Q: What does r2SCAN+rVV10 give for amorphous As47S53 (remark: a learned potential made the glass)?
A: The mass per unit volume is 3.326 g/cm3, the E is 14.9 GPa, the average coordination number is 2.47, the mean bond distance is 2.315 Å and the energy of formation ΔEf is -0.0474 eV per atom.

Task: estimate the r2SCAN+rVV10 result for amorphous SiBN (atomic ratio Si:B:N = 52:31:17, 2.607 g/cm3) (remark: a learned potential made the glass).
Answer: E 180 GPa, average coordination number 4.20, mean bond distance 1.998 Å, energy of formation ΔEf -0.0460 eV per atom and hydrostatic stress (compression positive) 1.2 GPa

Task: estimate the r2SCAN+rVV10 result for amorphous ZnMgGaWOx (Zn:Mg:Ga:W = 65:21:7:7) (remark: a learned potential made the glass).
Answer: mass per unit volume 5.344 g/cm3, E 95.7 GPa, ⟨CN_cation⟩ 4.39, mean bond distance 1.975 Å and energy of formation ΔEf -1.93 eV per atom

Q: What does DFT (r2SCAN) give for amorphous Hf59Nb26Ge15 oxide (remark: a learned potential made the glass)?
A: The DC dielectric constant is 18.9.

Q: What does DFT (r2SCAN) give for amorphous Fe–Ni–Hf (63 at.% Fe, 23 at.% Ni and 14 at.% Hf) (remark: a learned potential made the glass)?
A: The mass per unit volume is 9.452 g/cm3, the average coordination number is 12.6, the mean bond distance is 2.644 Å and the energy of formation ΔEf is -0.0102 eV per atom.

Task: estimate the r2SCAN with HSE06's shift result for amorphous Si-O-N (N/(N+O) = 0.78) (remark: a learned potential made the glass).
Answer: calculated optical band gap (Tauc) 4.70 eV and n at 633 nm 1.918

Task: estimate the r2SCAN+rVV10 result for amorphous Ge–Sb–Se (31 at.% Ge, 12 at.% Sb and 57 at.% Se) (remark: a learned potential made the glass).
Answer: mass per unit volume 4.775 g/cm3, E 23.3 GPa, average coordination number 2.74, mean bond distance 2.480 Å and energy of formation ΔEf -0.164 eV per atom

Task: estimate the r2SCAN with HSE06's shift result for amorphous Si–Te–Se (47 at.% Si, 27 at.% Te and 26 at.% Se) (remark: a learned potential made the glass; this method failed a lab check: Tauc gap, between like materials).
Answer: calculated optical band gap (Tauc) 1.55 eV

Task: estimate the r2SCAN with HSE06's shift result for amorphous silicon yttrium oxide (Y/(Si+Y) = 0.19) (remark: a learned potential made the glass).
Answer: calculated optical band gap (Tauc) 6.82 eV and n at 633 nm 1.575

Q: What does DFT (r2SCAN) give for amorphous TiAlOx (Ti:Al = 52:48) (remark: a learned potential made the glass)?
A: The DC dielectric constant is 18.4.

Task: estimate the DFT (r2SCAN) result for amorphous Al63La37 oxynitride with 32% N (remark: a learned potential made the glass).
Answer: DC dielectric constant 16.3

Q: What does r2SCAN+rVV10 give for amorphous Si0.275C0.725:H (20 at.% H, 1.798 g/cm3) (remark: a learned potential made the glass)?
A: The E is 101 GPa, the average coordination number is 3.41, the mean bond distance is 1.739 Å, the energy of formation ΔEf is 0.321 eV per atom and the hydrostatic stress (compression positive) is -1.1 GPa.